Simulation summary

1. GeO$_{6}$Sn$_{3}$ (space group R3, No. 146): r2SCANh (remark: doubtful: it includes the strain energy of another functional's geometry) Sn$_{2}$O$_{3}$–Ge$_{2}$O$_{3}$ mixing energy (R$\bar{3}$ endmembers as reference) 46.20 meV/atom
2. Ge$_{3}$O$_{6}$Sn (space group R3, No. 146): MACE-MPA-0 (machine-learned potential) (remark: doubtful: it includes the strain energy of another functional's geometry) Sn$_{2}$O$_{3}$–Ge$_{2}$O$_{3}$ mixing energy (R$\bar{3}$ endmembers as reference) 59.84 meV/atom